DFT results

Crystal, Case, Functional, Remark, Result
bare W(110), "reaction Ru(tmm)(CO)3 → C7H5O3Ru* + H* (by C-H scission; Ru(tmm)(CO)3 = tricarbonyl(trimethylenemethane)ruthenium) at a full inhibitor layer of butylphosphonic acid (bound by BuPO3H2 → PC4H10O3* + ½ H2; 5.4 per nm²), less one molecule per cell,, 1.48 nm² cell, gas at 10 Pa", transition-state theory on r2SCAN+rVV10, not checked against measurements; an unconfirmed saddle; the reference layer relaxed to a lower form; with estimated vibrations, Arrhenius activation energy of the reaction from the adsorbed state (250 °C) 1.54 eV; log10 of the prefactor of the reaction from the adsorbed state in s⁻¹ (250 °C) 10.3; log10 of the rate constant of the reaction from the adsorbed state in s⁻¹ (250 °C) -4.5; log10 of the reverse rate constant in s⁻¹ (250 °C) 10.9; log10 of the reaction probability per collision (250 °C) -18.6
bare Ru(0001), "reaction [C5H7O2]* + MoCl5 → Cl* + [C5H7O2]MoCl4* at a full inhibitor layer of acetylacetone (enol) (bound by Hacac → C5H7O2* + ½ H2; 2.5 per nm²), 1.57 nm² cell, gas at 10 Pa", transition-state theory on r2SCAN+rVV10, "not checked against measurements; from a constrained structure, not a true saddle; the adsorbed precursor is ionized, so this holds only at about one per cell; the top may be a constrained point on the way into the layer; with estimated vibrations", "Arrhenius activation energy of the reaction from the adsorbed state (400 °C) 0.50 eV; log10 of the prefactor of the reaction from the adsorbed state in s⁻¹ (400 °C) 12.2; log10 of the rate constant of the reaction from the adsorbed state in s⁻¹ (400 °C) 8.4; log10 of the forward rate per site in s⁻¹, ignoring the reverse reaction (400 °C) 4.1"
amorphous Al2O3 with 7.2 OH per nm², "reaction O-[C3H9Si]* + MoF6 → O-MoF5* + [C3H9Si]F at a full inhibitor layer of (dimethylamino)trimethylsilane (bound by SiMe3(NMe2) + H* → SiC3H9* + C2H7N; 2.7 per nm²), 1.11 nm² cell, gas at 10 Pa", transition-state theory on rev-vdW-DF2//r2SCAN+rVV10, not checked against measurements; one patch of a glass that a learned potential made; the slab has a lower form; with estimated vibrations, Arrhenius activation energy of the reaction from the adsorbed state (400 °C) 1.08 eV; log10 of the rate constant of the reaction from the adsorbed state in s⁻¹ (400 °C) 2.2; log10 of the reverse rate constant in s⁻¹ (400 °C) 0.9; log10 of the reaction probability per collision (400 °C) -11.6
a-HfO2 slab with 6.7 surface OH per nm², "reaction O-H* + HfCl4 → O-HfCl3* + HCl at a full inhibitor layer of trimethoxy(phenyl)silane (bound by SiPh(OMe)3 + H* → SiC8H11O2* + CH4O; 2.5 per nm²), less one molecule per cell,, 1.19 nm² surface unit cell, gas-phase pressure of 10 Pa", transition-state theory on r2SCAN+rVV10, not checked against measurements; one patch of a glass that a learned potential made; the reference layer relaxed to a lower form; with estimated vibrations, Arrhenius activation energy of the reaction from the adsorbed state (250 °C) 1.71 eV; log10 of the prefactor of the reaction from the adsorbed state in s⁻¹ (250 °C) 13.1; log10 of the rate constant of the reaction from the adsorbed state in s⁻¹ (250 °C) -3.4; log10 of the reverse rate constant in s⁻¹ (250 °C) 1.5; Arrhenius activation energy of desorption of the gaseous product (250 °C) 0.38 eV; log10 of the prefactor of desorption of the gaseous product in s⁻¹ (250 °C) 14.2
amorphous SiO2 with 4.1 OH per nm², "reaction OctPO3H2 → C8H18O3P* + H* (by O-H scission, opening one of the surface's Si-O bonds; OctPO3H2 = octylphosphonic acid), 2.90 nm² cell, gas at 10 Pa", transition-state theory on optB88-vdW//r2SCAN+rVV10, r2SCAN+rVV10 missed its lab check on sticking probabilities; a lower path may exist; one patch of a glass that a learned potential made; the slab has a lower form, "Arrhenius activation energy of the reaction from the adsorbed state (250 °C) 0.70 eV; log10 of the rate constant of the reaction from the adsorbed state in s⁻¹ (250 °C) 5.3; log10 of the reverse rate constant in s⁻¹ (250 °C) 5.8; log10 of the forward rate per site in s⁻¹, ignoring the reverse reaction (250 °C) 4.2"
"monoclinic ZrO2(-111), hydroxylated (4.5 bridging OH per nm²)", "reaction O-H* + Ru(tmm)(CO)3 → O-Ru(CO)3(tmm·H)* (Ru(tmm)(CO)3 = tricarbonyl(trimethylenemethane)ruthenium) at a full inhibitor layer of trimethoxy(propyl)silane (bound by Si(nPr)(OMe)3 + H* → SiC5H13O2* + CH4O; 2.3 per nm²), less one molecule per cell,, 1.33 nm² surface unit cell, gas-phase pressure of 10 Pa", transition-state theory on optB88-vdW//r2SCAN+rVV10, "not checked against measurements; from a constrained structure, not a true saddle; the true top may be higher; with estimated vibrations", "Arrhenius activation energy of the reaction from the adsorbed state (250 °C) 1.09 eV; log10 of the rate constant of the reaction from the adsorbed state in s⁻¹ (250 °C) 2.0; log10 of the reverse rate constant in s⁻¹ (250 °C) 9.1; log10 of the forward rate per site in s⁻¹, ignoring the reverse reaction (250 °C) 0.7"
"NH2/NH-terminated amorphous Si3N4 (4.3 NH2/nm², 4.3 NH/nm²)", "reaction N-H* + HfCl4 → N-HfCl3* + HCl at a full inhibitor layer of hexafluoroacetylacetone (enol) (bound by Hhfac + NH2* → C5HO2F6* + NH3; 1.7 per nm²), less one molecule per cell,, 1.16 nm² surface unit cell, gas-phase pressure of 10 Pa", transition-state theory on HSE06-D3(BJ)//r2SCAN+rVV10, not checked against measurements; an unconfirmed saddle; its edge-sharing tetrahedra may be unusually reactive; one patch of a glass that a learned potential made; the slab has a lower form; with estimated vibrations, Arrhenius activation energy of the reaction from the adsorbed state (250 °C) 1.30 eV; log10 of the rate constant of the reaction from the adsorbed state in s⁻¹ (250 °C) 0.6; log10 of the reaction probability per collision (250 °C) 0.0
bare TiN(100), "reaction [C4H7O]* + RuCp2 → C5H5* + [C4H7O]Ru(C5H5)* (RuCp2 = bis(cyclopentadienyl)ruthenium) at a full inhibitor layer of butanal (bound by butanal → C4H7O* + ½ H2; 5.6 per nm²), less one molecule per cell,, 1.78 nm² cell, gas at 10 Pa", transition-state theory on r2SCAN+rVV10, "not checked against measurements; from a constrained structure, not a true saddle; the constraint may raise the top; with estimated vibrations", "Arrhenius activation energy of the reaction from the adsorbed state (250 °C) 3.40 eV; log10 of the prefactor of the reaction from the adsorbed state in s⁻¹ (250 °C) 12.8; log10 of the rate constant of the reaction from the adsorbed state in s⁻¹ (250 °C) -20.0; log10 of the reverse rate constant in s⁻¹ (250 °C) -0.8; log10 of the forward rate per site in s⁻¹, ignoring the reverse reaction (250 °C) -27.0"